Calculated properties

1. Na2Li2IrO4 (C2/m), V_O^{0} (3-fold site), supercell of 27 atoms: HSE06 (remark: doubtful) calculated largest eigenvalue gap in the neighborhood of the Fermi level 1.341 eV